Formula; System; Method; Remark; Result
SiH3 overlayer on Mo(321); supercell area of 1.11 nm²; r2SCAN+rVV10//rev-vdW-DF2; at best metastable in rev-vdW-DF2; "integral formation energy per adsorbate at 3.6 nm⁻², SiH4(g)/H2(g) references -2.57 eV; integral formation energy per adsorbate at 4.5 nm⁻², SiH4(g)/H2(g) references -2.53 eV; integral formation energy per adsorbate at 5.4 nm⁻², SiH4(g)/H2(g) references -2.43 eV; integral formation energy per adsorbate at 6.3 nm⁻², SiH4(g)/H2(g) references -2.31 eV"
CH3C overlayer on Ni(111); supercell area of 0.85 nm²; optB88-vdW//rev-vdW-DF2; not checked against measurements; "integral formation energy per adsorbate at 1.2 nm⁻², CH4(g)/H2(g) references 1.27 eV; integral formation energy per adsorbate at 3.5 nm⁻², CH4(g)/H2(g) references 1.27 eV; integral formation energy per adsorbate at 4.7 nm⁻², CH4(g)/H2(g) references 1.26 eV; integral formation energy per adsorbate at 5.9 nm⁻², CH4(g)/H2(g) references 1.30 eV; integral formation energy per adsorbate at 7.1 nm⁻², CH4(g)/H2(g) references 1.35 eV; integral formation energy per adsorbate at 8.3 nm⁻², CH4(g)/H2(g) references 1.42 eV"
atomic F adlayer on Si-terminated tetragonal WSi2(112); supercell area of 1.24 nm²; optB88-vdW//rev-vdW-DF2; not checked against measurements; "integral formation energy per adsorbate at 0.8 nm⁻², referred to gaseous F2 -4.52 eV; integral formation energy per adsorbate at 2.4 nm⁻², referred to gaseous F2 -4.48 eV; integral formation energy per adsorbate at 4.8 nm⁻², referred to gaseous F2 -4.42 eV"
an adlayer of RuCp on Ru/Si-terminated CsCl-type RuSi(110); 1.7 nm² cell; rev-vdW-DF2; "not checked against measurements; a forced packing, past saturation"; adlayer formation energy per adsorbate at 4.7/nm², with bulk Ru, gaseous CH4 and gaseous H2 as reference states 6.09 eV
an adlayer of N(CH3)2 on Si-terminated hexagonal MoSi2(10-11); 1.07 nm² cell; RPBE//rev-vdW-DF2; "not checked against measurements; the surface itself rearranges; at best metastable in rev-vdW-DF2; may be far too high, as forms that rebuild the surface were set aside"; average formation energy ΔE_form per adsorbed species at 7.5 adsorbates/nm², with gaseous CH4, NH3 and H2 as references 4.03 eV
cyclopentadienyl adsorbates on the Al/Co-terminated CoAl(110) surface; supercell area of 1.6 nm²; r2SCAN+rVV10//rev-vdW-DF2; "not checked against measurements; a forced packing, past saturation; the slab's lower magnetic state isn't used"; integral formation energy per adsorbate at 5.0 nm⁻², CH4(g)/H2(g) references 6.18 eV
adlayer of atomic Si on Si-terminated MnP-type RhSi(011) (axes b < a < c); supercell area of 1.58 nm²; rev-vdW-DF2; not checked against measurements; "integral formation energy per adsorbate at 0.6 nm⁻², SiH4(g)/H2(g) references -0.57 eV; integral formation energy per adsorbate at 2.5 nm⁻², SiH4(g)/H2(g) references -0.51 eV; integral formation energy per adsorbate at 7.6 nm⁻², SiH4(g)/H2(g) references -0.37 eV; integral formation energy per adsorbate at 10.1 nm⁻², SiH4(g)/H2(g) references -0.37 eV; integral formation energy per adsorbate at 12.6 nm⁻², SiH4(g)/H2(g) references -0.36 eV; integral formation energy per adsorbate at 15.2 nm⁻², SiH4(g)/H2(g) references -0.31 eV"
NH2 overlayer on Al3Sc(111) with both Al and Sc exposed; supercell area of 1.16 nm²; rev-vdW-DF2; "not checked against measurements; the surface itself rearranges; at best metastable in rev-vdW-DF2"; integral formation energy per adsorbate at 13.8 nm⁻², NH3(g)/H2(g) references -0.29 eV
atomic C adlayer on Ir(211); supercell area of 1.09 nm²; optB88-vdW//rev-vdW-DF2; lies above a mixture of thinner and denser layers in rev-vdW-DF2; integral formation energy per adsorbate at 6.4 nm⁻², CH4(g)/H2(g) references 1.80 eV
CH overlayer on NiSi(111) with both Ni and Si exposed; supercell area of 1.16 nm²; r2SCAN+rVV10//rev-vdW-DF2; "not checked against measurements; the surface itself rearranges; lies above a mixture of thinner and denser layers in rev-vdW-DF2"; integral formation energy per adsorbate at 8.6 nm⁻², CH4(g)/H2(g) references 1.33 eV
Cp overlayer on the (10-15) face of ruthenium; supercell area of 1.69 nm²; RPBE//rev-vdW-DF2; not checked against measurements; integral formation energy per adsorbate at 4.1 nm⁻², CH4(g)/H2(g) references 6.47 eV
BH overlayer on Co(0001); supercell area of 0.85 nm²; optB88-vdW//rev-vdW-DF2; not checked against measurements; "integral formation energy per adsorbate at 21.2 nm⁻², BH3(g)/H2(g) references -1.16 eV; integral formation energy per adsorbate at 23.5 nm⁻², BH3(g)/H2(g) references -1.04 eV"